First-principles data

Compound & Symmetry & Method & Calculated minimum direct band gap [eV] \\
\hline
rhombohedral GaAlGe2Si4Te2 & R3m & HSE06 & 1.59 \\